Computed values

crystal, symmetry, case, method, remark, surface energy per unit area [J/m^2]
Ta3Nb4, I4/mmm, "(110) facet, 11.6 Å film", BEEF-vdW, doubtful: it includes the strain energy of another functional's geometry, 2.35